Computed values

compound; case; method; remark; nuclear quadrupole coupling constant C_Q of ⁶⁷Zn [MHz]
amorphous InGaZnO4 of low density (5.53 g/cm³); "Zn atom (bonded to 4 O; 2.66 Å from the defect) at interstitial H (charge -1; as H on metal; nearest metals In at 1.7 Å, Zn at 2.7 Å, In at 2.7 Å, Zn at 3.9 Å and Ga at 3.9 Å)"; HSE06 on r2SCAN geometries; "such values missed their lab check; a learned potential made the glass; usually not the lowest form at this charge; includes a lasting rearrangement of the glass"; 33.2